| crystal | symmetry | system | functional | average electron effective mass [m_e] |
|---|---|---|---|---|
| rhombohedral perovskite GaLaO$_{3}$ | - | +5.4% shear deformation between [0001] and [1$\bar{1}$00] | DFT (r2SCAN) | 0.46 |
| LaAlSiO | P63mc | at 2.5 GPa | hybrid DFT (HSE06) | 0.28 |